Simulation summary

At the WC level, In₅N₄P (R3m, #160) (at 10 GPa) shows a DOS near EF (about ±0.2 eV) of 0.060 states/eV per atom.
At the HISS level, Ni₃ZnAl₂ (P4/mmm, #123) shows a DOS near EF (about ±0.2 eV) of 0.324 states/eV per atom, a VRH shear modulus G of 79.30 GPa, a Young's modulus (Voigt–Reuss–Hill average) of 205.9 GPa, an elastic modulus C11 of 222.5 GPa, an elastic modulus C12 of 161.0 GPa and an elastic modulus C13 of 131.0 GPa.
At the r2SCAN-L level, NiAgIn₄ (P4/mmm, #123) (at 1.5 GPa) shows a DOS near EF (about ±0.2 eV) of 0.386 states/eV per atom.
At the DFT (PBEsol) level, WC-type TaC shows a DOS near EF (about ±0.2 eV) of 0.816 states/eV per atom and a mean magnitude of the group velocity on the Fermi surface of 3.732 10⁵ m/s.
According to HISS, Sc₂Ni₂Zn (Immm, #71) has a DOS near EF (about ±0.2 eV) of 0.446 states/eV per atom.
At the DFT (LDA) level, Sn₃InO (Pm3̄m, #221) (+2% biaxial strain in the (001) plane, other dimensions held) shows a DOS near EF (about ±0.2 eV) of 0.387 states/eV per atom, a strain energy per atom of 8.036 meV atom⁻¹ and a mean in-plane stress σ∥ (positive = tensile) of 2.951 GPa.
According to DFT (LDA), TaWS3Se (P3m1) has a DOS near EF (about ±0.2 eV) of 0.440 states/eV per atom.
According to r2SCAN-L, Ru₂Pt₃Ag (P4/mmm, #123) (on the lattice of Ru2Ni3Ag) has a DOS near EF (about ±0.2 eV) of 1.103 states/eV per atom.
According to DFT (LDA), Al2In2N2PAs (Pmm2) (+1% biaxial strain in the (100) plane) has a DOS near EF (about ±0.2 eV) of 0.167 states/eV per atom.
According to DFT (r2SCAN), TiPtNiZn (I4̄m2, #119) (-0.75% uniaxial strain along [100]) (remark: doubtful: the average over energy may be far from the value at the Fermi level itself, and can even change the other way) has a DOS near EF (about ±0.2 eV) of 0.442 states/eV per atom.
According to hybrid DFT (HSE06), VTiSi (P4/nmm) has a DOS near EF (about ±0.2 eV) of 0.527 states/eV per atom.
At the r2SCAN+SOC level, TiInSi (Cmcm, #63) shows a DOS near EF (about ±0.2 eV) of 0.441 states/eV per atom.
According to DFT (PBEsol), A15 Ta₃Au (+0.5% biaxial strain in the (001) plane) has a DOS near EF (about ±0.2 eV) of 1.474 states/eV per atom, a strain energy per atom of 1.202 meV atom⁻¹ and a mean in-plane stress σ∥ (positive = tensile) of 2.256 GPa.
According to DFT (PBEsol), Cu₂GeS₂Se (Imm2, #44) (+0.5% biaxial strain in the (001) plane) has a DOS near EF (about ±0.2 eV) of 0.067 states/eV per atom, a strain energy per atom of 0.281 meV atom⁻¹ and a mean in-plane stress σ∥ (positive = tensile) of 0.469 GPa.
According to HSE06+D3(BJ), CrIrTe (Cmcm, #63) has a DOS near EF (about ±0.2 eV) of 0.224 states/eV per atom.
According to r2SCAN+D3(BJ), NbBSe (R3̄m, #166) (+1.5% uniaxial strain along [1-100]) has a DOS near EF (about ±0.2 eV) of 0.201 states/eV per atom, a strain energy per atom of 2.781 meV atom⁻¹ and a longitudinal stress in uniaxial tension (+) or compression (−) of 3.858 GPa.